Computed values

According to DFT (PBEsol), neutral Zr_In in tetragonal Zr2PdNi3In2 (P-4m2) (32 atoms per supercell) has a density of states within about 0.4 eV of the Fermi energy of 0.679 states/eV per atom.
At the DFT (PBEsol) level, neutral V_Ga (site 1 of 2) in orthorhombic ordered In0.5Ga0.5N (Amm2) (32 atoms per supercell) (remark: doubtful: the moment doesn't fit the electron count, so bands are partly filled on this k-mesh) shows a total spin moment ms of the cell of 2.874 μ_B and a largest on-site spin moment of 0.496 μ_B.
At the N12 level, monoclinic IrRu3Pt2Ni2Si8 (Cm) shows an average volume per atom of 13.0 Å^3/atom.
According to HISS, an isolated sheet of monoclinic YInI6 (C2) (layer count 3) has a valence band maximum below the vacuum level of 7.44 eV.